DFT results

| formula | space group | functional | result |
|---|---|---|---|
| monoclinic Na₄SnGe₂S₆ | #5 | r2SCAN | atomic volume 23.2 Å³/atom |
| monoclinic Zr₂FeP | #11 | r2SCAN | principal component of the electric field gradient at the iron site 4.39 ×10²¹ V/m²; iron electric field gradient (EFG) asymmetry parameter 0.46; principal component of the electric field gradient at the phosphorus site -0.71 ×10²¹ V/m²; phosphorus electric field gradient (EFG) asymmetry parameter 0.73 |
| perovskite SmRhO₃ | - | r2SCAN | me* 2.60 m_e |
| SrYAu2Ga4 | Amm2 | r2SCAN | real relative permittivity (n² − k²) at 633 nm -1.3; imaginary part of the dielectric constant at a wavelength of 633 nm 22 |